| crystal | space group | functional | compression modulus [GPa] |
|---|---|---|---|
| HfRuI6 | P-31m | rVV10 | 17 |
| Bi4Se3 | R-3m | GGA-PBEsol | 42 |
| HfSnPtSe5S | P1 | rVV10 | 33 |
| Nb4Ir | I4/m | HISS | 233 |
| TaVRu2 | P4/mmm | GGA-PBEsol | 270 |
| MnIr5 | Cmmm | MACE-MPA-0 (machine-learned potential) | 325 |
| Zn2SnSiO6 | R3 | SevenNet-0+D3(BJ) (machine-learned potential) | 166 |
| Sc3S2 | R-3m | HSE06 hybrid DFT | 91 |
| LaPtGe2Al | I4mm | SevenNet-l3i5 (machine-learned potential) | 96 |
| Ca3Te2Se | Immm | GGA-PBEsol | 44 |
| InGa3N2As2 | P3m1 | PET-MAD-S 1.6 (machine-learned potential) | 90 |
| Sr3SeTe2 | P-3m1 | PET-OMAD-S (machine-learned potential) | 37 |